2H-copper aluminum oxide, S$_{O}$ defect, 1 out of 16; DFT (PBEsol); substitution energy: 4.7 eV
Lu2Sc2Cu4O4Se3S (I4mm); r2SCAN meta-GGA; m$_{e}$*: 1.71 m_e
UMnO$_{4}$ (#74), V$_{U}^{0}$ defect, calculated in a cell of 24 atoms; DFT (PBEsol) (remark: doubtful: the moment doesn't fit the electron count, so bands are partly filled on this k-mesh); calculated energy of the lowest unoccupied state relative to the highest occupied state: 0.000 eV
HgZnTe2 (Pmn21), (100) surface, 6.6 Å film; mBEEF; E$_{vac}$ − E$_{CBM}$: 4.1 eV
V$_{2}$CrC$_{2}$ (#36); WC; near-Fermi-level density of states (DOS, window half-width ≈ 0.4 eV): 0.646 states/eV per atom
CaZnTeO$_{5}$(010) (#15), 9.2 Å thin film; BEEF-vdW (remark: doubtful: it includes the strain energy of another functional's geometry); surface energy γ: 1.6 J/m2
Co$_{3}$Pt$_{4}$Cu (#123); HISS (remark: doubtful: the cells may be in different spin or electronic states, so their differences needn't come from the stated change); total magnetic moment per atom: 1.0 μ_B/atom
ZnInAsSe (#160); HISS; calculated band-gap energy: 1.3 eV
MnFe2Ni2 (P4/mmm), (110) surface, 6.9 Å film; DFT (PBEsol) (remark: doubtful); total magnetic moment per atom: 1.7 μ_B/atom
AlGaP2S6Se2 (P1); r2SCAN meta-GGA; average nearest-neighbor distance around Ga (CN = 4): 2.330 Å
K$_{2}$PtTeSe (#12); DFT-LDA (remark: doubtful: it includes the strain energy of another functional's geometry); ΔE$_{f}$: -0.8 eV per atom
Hg$_{3}$ZnSTe$_{3}$ (#160), Li$_{Zn}$ defect, 1 out of 4; DFT (PBEsol); substitution energy: -0.5 eV
Ge$_{5}$Si$_{4}$C(11-20) (#160), 7.6 Å thin film; HSE06 hybrid DFT; calculated band-gap energy: 0.3 eV
As$_{3}$Se$_{2}$ (#166); HISS; near-Fermi-level density of states (DOS, window half-width ≈ 0.4 eV): 0.348 states/eV per atom
RuCo2Ni3Al6 (I4mm); HISS; near-Fermi-level density of states (DOS, window half-width ≈ 0.4 eV): 0.166 states/eV per atom; spin polarization around the Fermi energy: 5.60 %; largest on-site spin moment: 1.522 Bohr magnetons
LaAl$_{2}$Ge$_{2}$ (#164), Zn$_{Al}$ defect, 1 out of 12; PET-MAD-S 1.6 (machine-learned potential); substitution energy: -0.1 eV
InNiO$_{3}$(11-20) (#161), 5.2 Å thin film; r2SCAN meta-GGA; largest on-site spin moment: 0.899 Bohr magnetons
Mn$_{3}$FePt$_{2}$Ni$_{6}$ (#25), Mn$_{Ni}^{0}$ defect (site 3 of 3), 24-site supercell, all Δμ = 0 relative to the elemental phases; PET-OMat-S (machine-learned potential); defect formation enthalpy ΔH$_{f}$: 0.5 eV
Rb$_{2}$Al$_{2}$SeS$_{3}$ (#6); PET-MAD-S 1.6 (machine-learned potential); energy relative to the composition-weighted average of RbAlS$_{2}$ and RbAlSe$_{2}$ in their Ama2 forms: -2.367 meV atom⁻¹
InSe (C2/m); PET-MAD-S 1.6+D3(BJ) (machine-learned potential); Hill-averaged shear modulus G$_{H}$: 14.44 GPa; isotropic Young's modulus in the Voigt–Reuss–Hill (VRH) scheme: 36.99 GPa; Poisson's ratio (Hill): 0.281
Mg$_{2}$Cd$_{2}$SeTe$_{3}$ (#25), V$_{Te}^{0}$ defect (site 2 of 2), 32-site supercell, all Δμ = 0 relative to the elemental phases; r2SCAN meta-GGA; defect formation enthalpy ΔH$_{f}$: 3.0 eV
La$_{2}$Ni$_{3}$CuAs$_{4}$ (#115); r2SCAN meta-GGA; near-Fermi-level density of states (DOS, window half-width ≈ 0.4 eV): 0.375 states/eV per atom
rutile iridium oxide, Se$_{Ir}$ defect, 12.5% Se-doped; r2SCAN meta-GGA; a: 4.509 Å; cell parameter along the c axis: 3.162 Å; average distance from the dopant site to its 6 nearest neighbors: 2.012 Å; volume change per atom: 0.970 %
VWIr$_{2}$ (#123), H$_{i}^{0}$ defect, calculated in a cell of 32 atoms; r2SCAN+SOC; near-Fermi-level density of states (DOS, window half-width ≈ 0.4 eV): 0.693 states/eV per atom